First-principles data

HSE06 hybrid DFT gives Ac5 Na1 S8 (I-4) a calculated electronic band gap of 3.13 eV. r2SCAN meta-GGA predicts that Pd2 Pt1 V1 (P4/mmm) has a Fermi-level DOS including spin-orbit effects of 0.91 per eV per atom. HSE06 hybrid DFT predicts that C9H7Mo2N7O6 (P-1) has a calculated electronic band gap of 3.00 eV. r2SCAN+rVV10 gives Ce1 I2 La1 O2 (P4mm) an enthalpy of formation of -3.05 eV atom⁻¹. r2SCAN meta-GGA predicts that Ag1 O2 Pd1 (C2/m) has an electron density-of-states effective mass of 0.52 m₀, a Nc at 300 K of 9.5e+18 cm⁻³, an energy difference between the first and second conduction bands of 1.79 eV, an effective mass of a hole (m*h) of 2.0 m₀, a mdh* of 3.6 m₀ and a Nv at 300 K of 1.7e+20 cm⁻³. r2SCAN meta-GGA predicts that Al2 Cu2 Ir1 Ni1 Ti2 (P-4m2) has a mean atomic volume of 13.4 Å3/atom. r2SCAN+U gives CePu2O4 (Fd-3m) a saturation magnetization of 1.12 T and a spin polarisation at the Fermi level of 96 %. r2SCAN meta-GGA predicts that Al7 La3 Pd4 (C2/m) has an enthalpy of formation of -0.78 eV atom⁻¹. r2SCAN meta-GGA gives Ba1 F9 Zn3 (P6/mmm) a mean atomic volume of 13.8 Å3/atom. r2SCAN+rVV10 predicts that Ag1 Br8 Ce1 Na2 (P-1) has a mdh* of 8.6 m₀, a Nv at 300 K of 6.3e+20 cm⁻³ and a valence-band separation Ev1 − Ev2 within the VBM spin channel of 0.21 eV. r2SCAN meta-GGA predicts that Al1 Ir1 Y2 (P2_1/m) has an elastic tensor component C11 of 115 GPa, an elastic tensor component C12 of 59.6 GPa, an elastic tensor component C13 of 50.9 GPa, an elastic tensor component C22 of 122 GPa, an elastic tensor component C23 of 76.9 GPa and an elastic tensor component C33 of 98.5 GPa. r2SCAN meta-GGA gives Ca3Ga2Sn4 (C2/m) (remark: metallic, and in good metals electrons carry most of the heat) a K/G of 2.42, a vl of 3.68 km/s, a transverse sound velocity of 1.90 km/s, an average sound velocity of 2.13 km/s, a T_Debye of 211 K and a minimum phonon thermal conductivity of 0.46 W/m·K.